First-principles data

the gas-phase oxidative addition of CH$_{4}$ to IrH(CO)$_{3}$ to form IrH$_{2}$(CH$_{3}$)(CO)$_{3}$ was studied in ωB97M-V//ωB97X-D3(BJ) (remark: this method missed its lab check on activation energies), where its enthalpy barrier at 298 K with respect to the free reactants on the singlet potential energy surface equals 90.0 kJ mol⁻¹. Within PW6B95-D3(BJ)//ωB97X-D3(BJ), the gas-phase formation of SiF$_{3}$OCH$_{2}$CH$_{3}$ and HF from SiF$_{4}$ and CH$_{3}$CH$_{2}$OH by protonolysis (remark: the same calculation in ωB97M-V missed its lab check on activation energies) is found to have an enthalpy barrier at 298 K with respect to the free reactants on the singlet potential energy surface of 69.2 kJ mol⁻¹.